Calculated properties

PET-MAD-S 1.6 (machine-learned potential) run on vysotskite (PdS) (#84), neutral Pd vacancy (V_{Pd}) (site 1 of 3), 32-atom cell, Pd-rich finished: formation energy E_f = 2.34 eV
DFT-PBE run on PtCoSi2 (#26) finished: electronic DOS in a window of about ±0.4 eV centered on the Fermi energy = 0.266 states/eV per atom
DFT (LDA) run on Al5Ta3 (#123), Si atom occupying an Al lattice site (Si_{Al}) (next to 6 Al and 6 Ta), 1 in 20 (remark: doubtful: it includes the strain energy of another functional's geometry) finished: substitutional energy = 0.21 eV
DFT-PBE run on Bi2InSbTe6, neutral Te vacancy (site 5 of 6) in a sheet, 20-atom cell (remark: doubtful) finished: work function Φ = 4.71 eV
r²SCAN+D4 run on Ga2In4Se5S (#8) finished: calculated VBM–CBM gap = 0.86 eV
DFT-PBE run on Ga5AlAs3Sb3 (R3), Pb substituting for Ga (site 3 of 3), 1 in 10 (remark: doubtful) finished: electronic DOS in a window of about ±0.4 eV centered on the Fermi energy = 0.152 states/eV per atom
r²SCAN+rVV10 run on SnGe2S3Se3 (#157), two-dimensional (2D) nanosheet, 1 layer finished: calculated VBM–CBM gap = 0.71 eV
DFT (LDA) run on LaOI (#129), two-dimensional (2D) nanosheet, 2 layers finished: energy of cleavage = 0.16 J m-2
DFT (LDA) run on YSc3In2P3N3 (C2/m) (remark: doubtful: it includes the strain energy of another functional's geometry) finished: formation energy per atom = -0.96 eV/atom
DFT-PBE run on ordered PbS0.5Se0.25Te0.25 (#10), neutral Pb vacancy (V_{Pb}) (next to 3 S, 1 Se and 2 Te), 32-atom cell, from the pure elements (remark: doubtful) finished: formation energy E_f = 2.07 eV
DFT-PBE run on Hf5C2N3 (#12), O atom occupying a N lattice site (O_{N}) (site 1 of 2), 1 in 9 finished: cell length a = 10.76 Å, b = 3.243 Å, length of lattice vector c = 7.941 Å, doped-site bond distance d_avg, averaged over the 6 nearest neighbours = 2.364 Å, ΔV/V (per-atom volumes) = 0.151 %
DFT-PBE run on CsTeO4 (#141) finished: electronic DOS in a window of about ±0.4 eV centered on the Fermi energy = 0.818 states/eV per atom